First-principles data

Crystal; Symmetry; Case; Theory; Remark; Result
Mo substituting for one Rh atom at a depth of 4.3 Å in Al/Rh-terminated RhAl(110); -; -; rev-vdW-DF2; this method missed its lab check on pure metals; ΔE_sub (Mo from Mo(s), Rh to Rh(s)) 2.68 eV
4H-SiC; P63mc, #186; vacancy-mediated tellurium diffusion on the silicon sublattice, path: the lowest for long-range travel within one plane, charge +1; DD-r2SCAN; not checked against measurements; migration energy 5.81 eV
cubic Y2O3; Ia-3; interstitial H, charge 0, spin 1/2, about C3 symmetry, nucleus: Y with 6 O at 2.27 to 2.29 Å, 4.38 Å from the atom with the most spin, mean of 3 alike; PBEsol on HSE06 geometries; this charge is never the stable one; spin-up minus spin-down electron count in the atom's Voronoi cell 0.003 electrons
otherwise hydrogen-covered silicon (110) surface; -; reaction SiH2Cl2(g) → SiH2Cl* + Cl* (dissociative adsorption) at two top atoms that surface each other across a trough (bare Si and bare Si), A = 1.25 nm² per surface cell; r2SCAN+rVV10; -; "R(Si-Si) in the transition-state geometry, new bond 3.39 Å; R(Cl-Si) in the transition-state geometry, new bond 2.53 Å; TS bond length of the Si–Cl bond that is cleaved 2.15 Å; lower bound on the TS imaginary frequency 84 cm^-1"
Ga-Zn-O in the amorphous phase (Ga:Zn at. ratio 1:2); -; "Ga atom (bonded to 4 O; 3.03 Å from the defect) at an O vacancy (charge +2; the missing O was bonded to 4 Zn; nearest metals Zn at 2.1 Å, Zn at 2.4 Å, Zn at 2.5 Å, Zn at 2.9 Å and Ga at 3.0 Å)"; HSE06 on r2SCAN geometries; "such values missed their lab check; a learned potential made the glass; includes a lasting rearrangement of the glass"; gallium-71 quadrupolar coupling C_Q 8.1 MHz
amorphous oxide with a metal composition of In:Ga:Zn = 2:1:1; -; "O atom (bonded to 3 In and 1 Ga; 2.75 Å from the defect) at an O vacancy (charge 0; the missing O was bonded to 2 In, 1 Ga and 1 Zn; nearest metals Ga at 1.7 Å, In at 2.0 Å, In at 2.2 Å, Zn at 2.2 Å and Zn at 3.1 Å)"; LAK on r2SCAN geometries; "such values missed their lab check; a learned potential made the glass; it may ionize in a larger cell"; ¹⁷O quadrupolar coupling constant C_Q -2.00 MHz
rearranged fluorinated m-ZrO2(-111) with surface F, after 4.5 O/nm² are each replaced by 2 F; -; surface area of 1.33 nm² per cell; r2SCAN+rVV10; a rebuilt layer, which a real surface needn't reach; "VBM of the upper half of the slab vs. vacuum -8.95 eV; conduction band edge of the slab's upper half on the absolute (vacuum) scale -4.05 eV"
ZnO; -; nearest-neighbor Ag_Zn–S_O pair, q = +3; r²SCAN; -; "Bader atomic charge at a single Zn site (distance to defect centre: 3.1 Å) 1.21 e; Bader atomic charge at a single Zn site (distance to defect centre: 3.2 Å) 1.28 e; Bader atomic charge at a single Zn site (distance to defect centre: 3.4 Å) 1.28 e; Bader atomic charge at a single O site (distance to defect centre: 3.4 Å) -1.23 e; Zn Bader charge (mean of 2 atoms, 3.5 Å from defect centre) 1.27 e; Bader atomic charge at a single Zn site (distance to defect centre: 3.7 Å) 1.28 e"
the reaction NbH3* → NbH2* + H* on Si-terminated NbSi2(10-12); -; -; optB88-vdW//rev-vdW-DF2; "this method puts whole depositions too far uphill; the surface itself rearranges"; reaction energy with each species adsorbed separately -0.33 eV
CHF3 on Ru(0001) precovered with 0.25 ML O in hcp sites, (2×2) cell; -; molecular adsorption, coverage 0.99 nm⁻²; rev-vdW-DF2; not checked against measurements; ΔE_ads (negative means binding) -0.27 eV
InGaZnO4; P2/m, #10; Li_Zn, Ga and Zn ordered in rows, charge +1, spin 1, about C1 symmetry, nucleus: O with 1 Ga at 1.91 Å, 1 Li at 1.97 Å and 1 Zn at 2.03 Å, with the most spin, mean of 2 alike; DD-PBE0 on HSE06 geometries; -; "isotropic hyperfine parameter a for ¹⁷O -25.3 MHz; A_dip(¹⁷O) (A∥ = A_iso + 2A_dip) -62.4 MHz; ¹⁷O nuclear quadrupole coupling e²Qq/h -13.0 MHz; spin-up minus spin-down electron count in the atom's Voronoi cell 0.819 electrons"
dissociation step *Zn(C2H5)Cl → *ZnCl + *C2H5 on the (111) facet of Ni; -; -; RPBE//rev-vdW-DF2; "only an estimate, as no saddle converged; a reactant or product has no intact minimum"; transition-state level on the energy profile, with the gas-phase reactant as zero 0.22 eV
clean (0001) face of Al2O3 in the alpha phase; -; "surface Al atom (bonded to 2 O, and to 2 F of the adsorbate; 0.9 Å above the adsorbate-free surface's top heavy atom) beside the adsorbed product of the step MoF6 → MoF5* + F*, θ = 0.73 nm⁻²"; HSE06 ΔSCF on r2SCAN+rVV10 geometries; "its lab check passed, but had no case like this; its calibration, in a metal, may not carry over; the product may have lower forms"; Al 2p3/2 core ionization energy (relative to the vacuum level of the surface with no adsorbate, calibrated using one experimental peak) 78.84 eV
amorphous In-Ga-Zn oxide (In:Ga:Zn = 4:1:1); -; "In atom (bonded to 6 O; 3.77 Å from the defect) at an O vacancy (charge 0; the missing O was bonded to 3 In and 1 Ga; nearest metals Ga at 1.5 Å, In at 1.8 Å, In at 2.3 Å, In at 2.8 Å and In at 3.8 Å)"; r²SCAN; "not checked against measurements; a learned potential made the glass; with the core hole its sign may differ"; "initial-state In 1s core-level binding energy shift relative to the In average in the defect-free film -0.29 eV; In 1s BE shift (initial state only, same atom, defective minus pristine) 0.14 eV"
B-Ta2O5; -; B_Ta; G0W0 from r2SCAN + r2SCAN relaxation energies; "a charge may not be stable; the host's gap is unsure; the carriers probably lie mostly on the host's atoms; not converged with the cell's size; not checked against measurements"; "triple donor level (3+/2+) above Ev 0.71 eV; double donor level (2+/+) above Ev 1.47 eV"
Co substituting for Ru at the Σ5 (310)[001] symmetric tilt grain boundary in CsCl-type RuAl; -; one solute atom per 0.84 nm²; RPBE; "not checked against measurements; the host has moments that may be an artifact"; Rice-Wang change in work of separation per solute atom, solute at its most stable site on either fracture surface (negative if embrittling) -0.50 eV
InAs (space group F-43m) doped with 6.6×10²⁰ cm⁻³ Si occupying 3.7% of the As sublattice; -; without spin-orbit coupling, r2SCAN+rVV10 cell size and shape kept as before doping, periodically spaced neutral dopants; HSE06 on r2SCAN geometries; not checked against measurements; "E_VBM − EF 0.216 eV; distance of the Fermi level below the bottom of the conduction band 0.571 eV"
TiN; Fm-3m, #225; close-packed B-type step (triangular microfacet) on the N-terminated (111) surface, unreconstructed single-layer step, vicinal (332) surface, terrace width 13.8 Å, most stable edge termination in PBEsol at mid-range chemical potentials, lowest-coordinated atom 3-fold N, deficit of 0.67 N atoms per period relative to bulk plus terraces; RPBE on rescaled PBEsol geometries; "the same calculation in r2SCAN+rVV10 missed its lab check; a single point with large forces left, so relaxing it would change the energy; the unreconstructed terrace may be unstable against steps"; "step-edge formation energy per repeat (Δμ at the centre of the window between the elemental limits) -571 meV; step formation energy β per unit length (chemical potentials halfway between the elemental limits) -188.7 meV/Å; step energy per repeat unit under Ti-rich conditions (Δμ_Ti = 0 relative to elemental Ti) -1594 meV; step energy per repeat unit under N-rich conditions (Δμ_N = 0 relative to elemental N) 452 meV"
ZrO2:Te (Pca2₁, Te on 3.12% of cation sites); -; cell and ions relaxed to zero stress, single Zr31TeO64 SQS cell; r2SCAN+rVV10; not checked against measurements; mean electronic dielectric constant 5.13
Ta single atom on pristine 1H-phase WSe2 monolayer, free-standing; -; at the saddle point for penetration through the sheet; r2SCAN+rVV10; the highest hop lies on one face, not in the crossing; deformation energy of the sheet 1.13 eV
CH4 adsorbed on bare Cu(100); -; coverage 0.99 per nm², intact; vdW-DF2; the same calculation in r2SCAN+rVV10 missed its lab check; ΔE_ads (negative means binding) -0.12 eV
monoclinic As2Se3; P21/c; interstitial Mg; r2SCAN+rVV10 with HSE06 band edges; "a further charge may be stable; a lower state may be missing"; "max. stable charge state q 2 e; lowest stable defect charge state 0.00 e"
electron-impact cracking of InHF gas to InH⁺ + F + 2e⁻; -; -; PBE0-D3(BJ)//ωB97X-D3(BJ); not checked against measurements; Eth (thermochemical, 0 K) 11.48 eV
the gas-phase reaction Si(OEt)4 → Si(OEt)3 + OEt; -; -; PBE0-D3(BJ); -; "Si-O internuclear distance to the outgoing ligand in the undissociated reactant 1.626 Å; total bond order to the leaving ligand (Wiberg-Mayer analysis) 0.77; relaxed force constant of the dissociating bond 489 N/m; total Bader charge of the departing ligand in the reactant complex -0.82 e; electronic bond dissociation energy without fragment relaxation 519 kJ mol⁻¹"
gas-phase dissociation Al(allyl)Me2 → AlMe2 + allyl; -; -; ωB97M-V//ωB97X-D3(BJ); not checked against measurements; bond strength (BDE, 0 K) 3.03 eV
bare Mo(110); -; "bis(cyclopentadienyl)dihydridomolybdenum adsorbed on a full inhibitor layer of (dimethylamino)trimethylsilane (bound by SiMe3(NMe2) → SiC5H14N* + ½ H2; 2.0 per nm²), less one molecule per cell,, 1.54 nm² cell"; transition-state theory on r2SCAN+rVV10; "not checked against measurements; with estimated vibrations"; "Arrhenius Ea for molecular desorption at 250 °C 2.84 eV; log10 of the prefactor of molecular desorption in s⁻¹ at 250 °C 18.5; log10(k_des/s⁻¹) for molecular desorption at 150 °C -15.4; log10(k_des/s⁻¹) for molecular desorption at 250 °C -8.9; log10(k_des/s⁻¹) for molecular desorption at 350 °C -4.5"
In-Zn-O in the amorphous phase (In:Zn at. ratio 1:1); -; "O atom (neighbours In at 2.03 Å (which has 5 O), In at 2.07 Å (6 O), In at 2.14 Å (6 O); 3.11 Å from the defect) at an O vacancy holding one H (charge +1; as H on metal; the missing O was bonded to 3 In and 1 Zn; nearest metals In at 2.0 Å, In at 2.3 Å, In at 2.5 Å, Zn at 2.6 Å and Zn at 2.6 Å)"; HSE06 ΔSCF on r2SCAN geometries; "not checked against measurements; a learned potential made the glass; without the cell's charged background, about 0.2 eV higher per unit of positive charge"; ΔEB(O 1s) with respect to the pristine-film O average -0.28 eV
otherwise clean Si(001)-2×1, with one Ge atom in the nearest like top site that isn't bonded to the site; -; "reaction SiH2Cl* → SiH2* + Cl* (decomposition of an adsorbed fragment; the group's Cl moves to a surface Si atom that is three or more bonds from its site, and its Si atom bonds to a surface Si atom that is two bonds from its site) at the two atoms of one dimer (Si-SiH2Cl and Si-Cl), 2.36 nm² cell"; r2SCAN+rVV10; the path was followed in a higher electronic state; zero-point energy correction to the reaction energy 0.00 eV
amorphous SiO2 film surface with an areal OH density of 4.1/nm²; -; "reaction [C4H10O3P]* + Ru(PhEt)(Et-chd) → [C4H10O3P]Ru(PhEt)* + Et-chd (Ru(PhEt)(Et-chd) = (1-ethyl-1,4-cyclohexadiene)(ethylbenzene)ruthenium) at a full inhibitor layer of butylphosphonic acid (bound by BuPO3H2 + OH* → PC4H10O3* + H2O; 3.4 per nm²), less one molecule per cell,, in-plane cell area 1.45 nm², pressure of the gas 10 Pa"; transition-state theory on r2SCAN+rVV10; "not checked against measurements; a spectator ligand has slipped on or left its metal; from a constrained structure, not a true saddle; one patch of a glass that a learned potential made; the constraint may raise the top; the products lie above the transition state; the separated products may be too high; the slab has a lower form; with estimated vibrations"; "log10 of net reaction events per site per second at 150 °C, disregarding competing reactions -24.8; log10 of net reaction events per site per second at 250 °C, disregarding competing reactions -19.4; log10 of net reaction events per site per second at 350 °C, disregarding competing reactions -16.3"
NiAl; Pm-3m, #221; (2 -1 1) face, unreconstructed, vicinal to Al-ended (100), second lowest-energy edge termination in PBEsol at midway chemical potentials, whose least coordinated atom is Ni with 8 neighbours, with 1 fewer Al atom per period than the crystal and its terraces would have; GGA-PBEsol; not checked against measurements; electron work function 4.46 eV
GaN; -; Ru_Ga, total magnetic moment 3 μB for q = 0 and 4 μB for q = -1, metastable configuration at q = 0; r²SCAN; "a lower electronic state was found; the spin is unsure; such energies were too low in their lab check"; "vertical optical transition energy for electron ionization at q = -1 0.95 eV; photon energy of vertical emission on hole capture at charge -1, if radiative 1.42 eV"
rearranged a-Si3N4 slab with NH2 and NH species; -; one impact of a neutral 50 eV Ar atom, incident along the normal, on a line that passes 1.12 Å from N 4.2 Å below the top and 0.41 Å from Si 5.2 Å below the top, slab at 0 K; r2SCAN molecular dynamics; "one trajectory, not a mean; a learned potential made the glass"; "kinetic energy of all atoms neither sputtered nor reflected at the end of the run (451 fs) 6.93 eV; ΔPE at the last time step (451 fs) 6.26 eV; E_diss (damping into the surrounding solid, end of the 451 fs run) 34.91 eV"